Computed values

Cs2CdHgF6 (Fm-3m) by WC → atomic volume 19 Å3/atom
ordered Mg0.5Zn0.5Te (R-3m) by DFT-PBEsol → enthalpy of formation -0.5 eV atom⁻¹